Simulation summary

Crystal & Symmetry & Method & net spin magnetic moment including spin–orbit interaction [μB per formula unit] \\
\hline
BiV5O10 & C2/m & r2SCAN+U & 6.99 \\
AuLa4Te3 & Cmmm & r2SCAN+rVV10 & 0.47 \\
Y2ZnSn & P21/m & r2SCAN & 0.56 \\
Np5Ge4 & P63/mcm & r2SCAN & 20.61 \\